clean (110) facet of W, reaction [C7H17NO2Si]H* + Hf(NMe2)4 → [C7H17NO2Si]Hf(NMe2)3* + HNMe2 (Hf(NMe2)4 = tetrakis(dimethylamido)hafnium) at a full inhibitor layer of (3-aminopropyl)triethoxysilane (bound by APTES → SiC7H18NO2* + C2H5O*; 1.3 per nm²), cell footprint 1.48 nm²; r2SCAN+rVV10 (remark: the reference layer relaxed to a lower form); smaller reactive H-N separation at the transition state 1.30 angstrom; longer reacting H-N distance at the transition state 1.32 angstrom; smaller reactive Hf-N separation at the transition state 2.26 angstrom; longer reacting Hf-N distance at the transition state 2.34 angstrom
bare Cu(111) versus amorphous SiO2 with 4.1 OH per nm², initial uptake of bis(N,N'-diisopropylacetamidinato)cobalt with no inhibitor, precursor at 10 Pa; transition-state theory on rev-vdW-DF2//r2SCAN+rVV10 (no better than guessing on published processes) (remark: this method missed its lab check on sticking probabilities; first steps on ideal surfaces, not a film's selectivity; one patch of a glass that a learned potential made; the slab has a lower form; this approach missed its lab check on selectivity; uptake on Cu(111) may be too high; uptake on SiO2 is rough); orders of magnitude by which uptake on Cu(111) is faster than on SiO2 at 150 °C 3.3; orders of magnitude by which uptake on Cu(111) is faster than on SiO2 at 250 °C 3.2; orders of magnitude by which uptake on Cu(111) is faster than on SiO2 at 350 °C 3.0
amorphous Ta2O5 with 4.7 OH per 100 Å² of surface, inhibitor layer of (dimethylamino)trimethylsilane (bound by SiMe3(NMe2) + H* → SiC3H9* + C2H7N), cell footprint 1.27 nm²; HSE06-D3(BJ)//r2SCAN+rVV10 (remark: r2SCAN+rVV10 missed its lab check on layers' densities and losses; one patch of a glass that a learned potential made; the slab has a lower form); full-layer coverage, until sites run out or further molecules gain over 0.7 eV less than the first 3.9 molecules per nm²
clean (0001) facet of Ru, reaction [C4H6O2]H* + RuO4 → [C4H6O2]ORuO2(OH)* at a full inhibitor layer of butanoic acid (bound by nPrCOOH → C4H7O2* + ½ H2; 6.3 per nm²), less one molecule per cell,, cell footprint 1.57 nm²; r2SCAN+rVV10 (remark: not checked against measurements; an unconfirmed saddle; the adsorbed precursor is ionized, so this holds only at about one per cell); ETS − EIS, with the adsorbed state as initial state (IS) 1.58 eV
bare Cu(111), (cyclopentadienyl)trimethoxohafnium adsorbed on a full inhibitor layer of acetic acid (bound by AcOH → C2H3O2* + ½ H2; 6.7 per nm²), less one molecule per cell,, 1.48 nm² cell; transition-state theory on rev-vdW-DF2//r2SCAN+rVV10 (remark: not checked against measurements; with estimated vibrations); log10 of the rate constant for non-dissociative desorption in s⁻¹ at 150 °C 12.2
clean (111) facet of Rh, HfCl4 adsorbed on a full inhibitor layer of (dimethylamino)trimethylsilane (bound by SiMe3(NMe2) → SiC5H14N* + ½ H2; 2.0 per nm²), cell footprint 0.99 nm²; r2SCAN+rVV10 (remark: not checked against measurements; it binds more strongly between the inhibitors; r2SCAN+rVV10's magnetism here may be an artefact); adsorption energy for molecular (undissociated) adsorption, negative if favourable -0.72 eV
native-oxide model for ruthenium consisting of a disordered RuO2 layer on Ru(0001) with 3.8 OH per square nanometre, reaction C6H6N* + H2 → aniline + H* at a full inhibitor layer of aniline (bound by aniline + OH* → C6H6N* + H2O; 3.8 per nm²), surface cell area 1.57 nm², p = 10 Pa; transition-state theory on optB88-vdW//r2SCAN+rVV10 (remark: r2SCAN+rVV10 missed its lab check on layers' densities and losses; its electronic state is in doubt; one patch of a glass that a learned potential made); Arrhenius Ea of the reaction from the adsorbed state at 250 °C 0.59 eV; log k (base 10, k in s⁻¹) for the surface reaction from the adsorbed state at 250 °C 4.8; log10 of the reverse rate constant in s⁻¹ at 250 °C -1.2; Arrhenius-form activation energy for release of the gaseous product from the surface at 250 °C 1.90 eV; log10[k_des(product) (s⁻¹)] at 250 °C -0.1; log10 of the reaction probability per surface collision at 250 °C -8.7
bare TiN(100) surface, bis(ethylcyclopentadienyl)ruthenium adsorbed on a full inhibitor layer of 2,2,6,6-tetramethyl-3,5-heptanedione (enol) (bound by Hthd → C11H19O2* + ½ H2; 1.7 per nm²), less one molecule per cell,, surface cell area 1.78 nm², p = 10 Pa; transition-state theory on r2SCAN+rVV10 (remark: not checked against measurements; with estimated vibrations); log10 θeq of the intact molecule at 250 °C, neglecting reactions -1.8
silicon (100)-(2×1) surface in which every dimer carries one OH group and one hydrogen atom (OH always on the same side of the row), reaction O-H* + Ru(dmbd)(CO)3 → O-Ru(CO)3(dmbd·H)* (Ru(dmbd)(CO)3 = tricarbonyl(2,3-dimethylbutadiene)ruthenium), surface cell area 1.18 nm², p = 10 Pa; transition-state theory on HSE06-D3(BJ)//r2SCAN+rVV10 (remark: r2SCAN+rVV10 missed its lab check on sticking probabilities; the saddle may be that of another motion); Arrhenius Ea of the reaction from the adsorbed state at 250 °C 1.33 eV; log k (base 10, k in s⁻¹) for the surface reaction from the adsorbed state at 250 °C -0.3; log10 of the reverse rate constant in s⁻¹ at 250 °C 4.4; base-10 logarithm of the per-site forward rate in s⁻¹ at 250 °C, assuming no reverse reaction -8.2
amorphous Al2O3 with 7.2 OH per nm², reaction O-H* + AsH3 → O-AsH2* + H2 (with that O pulled off the surface in the product's settled form, so that the unit has no bond to the surface), 1.11 nm² cell; rev-vdW-DF2//r2SCAN+rVV10 (remark: r2SCAN+rVV10 missed its lab check on barriers; a lower path may exist; one patch of a glass that a learned potential made; the slab has a lower form); ETS − EIS, with the adsorbed state as initial state (IS) 1.82 eV; ETS relative to the separated reactants 1.47 eV
amorphous SiO2 with 4.1 OH per 100 Å² of surface, reaction O-[C3H9Si]* + Mn(iPr-amd)2 → O-Mn(iPr-amd)* + [C3H9Si]iPr-amd (Mn(iPr-amd)2 = bis(N,N'-diisopropylacetamidinato)manganese) at a full inhibitor layer of (dimethylamino)trimethylsilane (bound by SiMe3(NMe2) + H* → SiC3H9* + C2H7N; 2.8 per nm²), less one molecule per cell,, cell footprint 1.45 nm²; r2SCAN+rVV10 (remark: not checked against measurements; a higher saddle may lie on the way; an unconfirmed saddle; crowded by its periodic images; one patch of a glass that a learned potential made; the slab has a lower form); ETS − EIS, with the adsorbed state as initial state (IS) 2.95 eV
amorphous Si3N4 with 4.3 NH2 and 4.3 NH per 100 Å² of surface, MoO2Cl2 adsorbed on a full inhibitor layer of octylphosphonic acid (bound by OctPO3H2 + NH2* → PC8H18O3* + NH3; 4.3 per nm²), less one molecule per cell,, surface cell area 1.16 nm², p = 10 Pa; transition-state theory on optB88-vdW//r2SCAN+rVV10 (remark: not checked against measurements; one patch of a glass that a learned potential made; the reference layer relaxed to a lower form; the slab has a lower form; with estimated vibrations); log10 θeq of the intact molecule at 400 °C, neglecting reactions -8.4
clean (111) facet of Ir, reaction MoCl5 → MoCl4* + Cl* at a full inhibitor layer of aniline (bound by aniline → aniline*; 1.3 per nm²), less one molecule per cell,, cell footprint 1.59 nm²; r2SCAN+rVV10; dTS(Mo–Cl), reacting atoms 2.99 angstrom; dTS(Mo–Ir), reacting atoms 2.44 angstrom; dTS(Cl–Ir), reacting atoms 2.52 angstrom
amorphous MoO3 with 4.1 OH per nm² (a model of molybdenum's native oxide), carrying the product of O-H* + Ru(EtCp)(NC4H4) → O-Ru(EtCp)* + pyrrole, H2 adsorbed, surface cell area 1.46 nm², p = 10 Pa; transition-state theory on r2SCAN+rVV10 (remark: not checked against measurements; one patch of a glass that a learned potential made; the precursor's own reaction is doubtful); log10 θeq of the intact molecule at 250 °C, neglecting reactions -7.4
bare NiAl(110) surface, reaction [C4H9S]* + MoO2Cl2 → Cl* + [C4H9S]MoO2Cl at a full inhibitor layer of butanethiol (bound by BuSH → C4H9S* + ½ H2; 6.5 per nm²), less one molecule per cell,, cell footprint 0.92 nm²; rev-vdW-DF2//r2SCAN+rVV10 (remark: not checked against measurements; the reference layer relaxed to a lower form); reaction energy between isolated reactants and isolated products 0.07 eV
θ-TaN(0001) with a complete NH layer occupying the sites of the next N layer, MoCl5 adsorbed, cell footprint 0.89 nm²; RPBE//r2SCAN+rVV10 (remark: not checked against measurements; crowded by its periodic images; includes a change of the surface's moments; its electronic state is in doubt; the adsorbed molecule is an ion); adsorption energy for molecular (undissociated) adsorption, negative if favourable -0.49 eV
GaN(0001) surface terminated by OH on three quarters of the top Ga and by H2O on the remaining quarter, reaction O-H* + Ru(tmm)(CO)3 → O-Ru(CO)3(tmm·H)* (Ru(tmm)(CO)3 = tricarbonyl(trimethylenemethane)ruthenium), cell footprint 1.05 nm²; HSE06-D3(BJ)//r2SCAN+rVV10 (remark: r2SCAN+rVV10 missed its lab check on barriers; other bonds change too; the polar slab has an unscreened field; the slab has a lower form); ETS − EIS, with the adsorbed state as initial state (IS) 1.34 eV; ETS relative to the separated reactants 0.81 eV
amorphous HfO2 with 6.7 OH per 100 Å² of surface, HfCl4 adsorbed on a full inhibitor layer of isopropanol (bound by iPrOH + OH* → C3H7O* + H2O; 5.0 per nm²), surface cell area 1.19 nm², p = 10 Pa; transition-state theory on rev-vdW-DF2//r2SCAN+rVV10 (remark: not checked against measurements; one patch of a glass that a learned potential made; with estimated vibrations); log10 θeq of the intact molecule at 250 °C, neglecting reactions -9.6
Si0.5Ge0.5(100) terminated with OH on the Si atom and H on the Ge atom of every dimer, on alternate sides of the row, reaction O-H* + HfCl4 → O-HfCl3* + HCl, surface cell area 1.22 nm², p = 10 Pa; transition-state theory on HSE06-D3(BJ)//r2SCAN+rVV10 (remark: not checked against measurements; one random arrangement of the alloy); Arrhenius-form activation energy for release of the gaseous product from the surface at 250 °C 0.39 eV; log10[k_des(product) (s⁻¹)] at 250 °C 11.8
hydroxylated hexagonal La2O3(0001), with 10.0 OH per nm², reaction Ru(tmm)(CO)3 → RuC7H6O3* (in which the surface's O-H bond parts; Ru(tmm)(CO)3 = tricarbonyl(trimethylenemethane)ruthenium) at a full inhibitor layer of aniline (bound by aniline + OH* → C6H6N* + H2O; 3.3 per nm²), less one molecule per cell,, 1.20 nm² cell, gas at 10 Pa; transition-state theory on ωB97M-V//r2SCAN+rVV10 (remark: not checked against measurements; the slab has a lower form; the surface has many forms, and lower ones may exist; with estimated vibrations); Arrhenius Ea of the reaction from the adsorbed state at 250 °C 1.15 eV; log k (base 10, k in s⁻¹) for the surface reaction from the adsorbed state at 250 °C 1.3; base-10 logarithm of the per-site forward rate in s⁻¹ at 250 °C, assuming no reverse reaction -4.3
bare Cu(111) vs. amorphous Si3N4 (4.3 nm⁻² NH2, 4.3 nm⁻² NH), initial uptake of Si(NCO)4 with no inhibitor, partial pressure of the precursor: 10 Pa; transition-state theory on optB88-vdW//r2SCAN+rVV10 (no better than guessing on published processes) (remark: r2SCAN+rVV10 missed its lab check on sticking probabilities; first steps on ideal surfaces, not a film's selectivity; one patch of a glass that a learned potential made; the slab has a lower form; this approach missed its lab check on selectivity; uptake on Cu(111) may be too high); orders of magnitude by which uptake on Cu(111) is faster than on Si3N4 at 150 °C -11.0
clean (0001) facet of Co, reaction Ru(EtCp)2 → Ru(EtCp)* + EtCp* (Ru(EtCp)2 = bis(ethylcyclopentadienyl)ruthenium) at a full inhibitor layer of acetic acid (bound by AcOH → C2H3O2* + ½ H2; 6.8 per nm²), less one molecule per cell,, surface cell area 1.47 nm², p = 10 Pa; transition-state theory on optB88-vdW//r2SCAN+rVV10 (remark: not checked against measurements; from a constrained structure, not a true saddle; the inhibitors move aside, over an unknown barrier; with estimated vibrations); log k (base 10, k in s⁻¹) for the surface reaction from the adsorbed state at 250 °C -27.9
clean (110) facet of Mo, AlCl3 adsorbed on a full inhibitor layer of aniline (bound by aniline → C6H6N* + ½ H2; 2.6 per nm²), cell footprint 1.54 nm²; optB88-vdW//r2SCAN+rVV10 (remark: not checked against measurements); adsorption energy for molecular (undissociated) adsorption, negative if favourable -1.78 eV
bare NiAl(110) vs. a-HfO2, σ(OH) = 6.7 nm⁻², initial uptake of tetrakis(tert-butoxo)hafnium with no inhibitor, partial pressure of the precursor: 10 Pa; transition-state theory on optB88-vdW//r2SCAN+rVV10 (no better than guessing on published processes) (remark: r2SCAN+rVV10 missed its lab check on sticking probabilities; first steps on ideal surfaces, not a film's selectivity; one patch of a glass that a learned potential made; this approach missed its lab check on selectivity; uptake on NiAl(110) may be too high); log10 of the uptake rate on NiAl(110) over that on HfO2 at 150 °C -0.1; log10 of the uptake rate on NiAl(110) over that on HfO2 at 250 °C -1.6; log10 of the uptake rate on NiAl(110) over that on HfO2 at 350 °C -3.2
amorphous WO3 with 4.1 OH per nm² (a model of tungsten's native oxide), carrying the product of O-H* + Mo(MeCp)(CO)2(NO) → O-Mo(CO)2(NO)* + MeCpH, reaction Mo(CO)2(NO)* + H2 → Mo(CO)(NO)(H2)* + CO, cell footprint 1.46 nm²; HSE06-D3(BJ)//r2SCAN+rVV10 (remark: not checked against measurements; one patch of a glass that a learned potential made; the precursor's own reaction is doubtful); adsorbed-product state energy with respect to the isolated reactants 1.06 eV; reaction energy between isolated reactants and isolated products 1.27 eV; energy required to desorb the gaseous product 0.21 eV